1. FeCoAl$_2$ (No. 225): MS2 calculated band gap 0.00 eV
2. Ti$_2$W$_2$C$_3$ (No. 12): DFT-PBEsol density of states within about 0.2 eV of the Fermi level 0.340 states/eV per atom, shear modulus (Hill average) 172.4 GPa, Young's modulus (Hill average) 425.8 GPa, Poisson's ratio (Hill average) 0.235, longitudinal speed of sound in a polycrystal 6.810 km/s, transverse speed of sound in a polycrystal 4.010 km/s
3. GaAlB$_2$N$_4$ (No. 160): LAK mean electron mass 0.43 m_e
4. RbInC$_2$O$_6$ (No. 148): DFT-PBEsol energy of formation -1.66 eV/atom
5. Mo$_2$AlRh (No. 123): MS2 density of states within about 0.2 eV of the Fermi level 0.624 states/eV per atom, mean Fermi velocity 3.507 10⁵ m/s
6. MgSc$_2$Ga (No. 123): DFT-PBEsol (remark: without LO-TO splitting) top optical phonon 305 cm-1
7. ScRh$_2$PtB (No. 123), on the lattice of ScRh2NiB: DFT (LDA) density of states within about 0.2 eV of the Fermi level 0.077 states/eV per atom
8. Zr2SSeTe2 (#156), uniaxial strain ε = +0.8% along [11-20]: HSE06+D3(BJ) density of states within about 0.2 eV of the Fermi level 0.175 states/eV per atom, energy relative to the unstrained cell 0.464 meV/atom, uniaxial stress, positive in tension 0.750 GPa
9. In3NAsSb (Cm): DFT-PBEsol lattice constant a 7.055 Å, lattice constant b 4.097 Å, lattice constant c 10.54 Å, density 6.055 g/cm³, mean distance to the nearest neighbour 2.434 Å, mean distance from As to its 4 nearest neighbours 2.582 Å
10. Mg$_2$GaPN$_4$ (No. 31), -0.8% biaxial strain in the (001) plane: M05 calculated smallest direct gap 5.375 eV
11. Mg2La2Li2Si3Ge (C2): DFT-r2SCAN (remark: without LO-TO splitting) top optical phonon 398 cm-1
12. Mg$_2$Y$_2$LuIn (No. 164): MACE-MPA-0 (machine-learned potential) volume 26.5 Å³/atom